Simulation summary

Q: What does DFT-r2SCAN give for the Ca2Au2Zn (100) surface [P4/mbm] (11.0 Å film)?
A: The work function φ is 2.79 eV.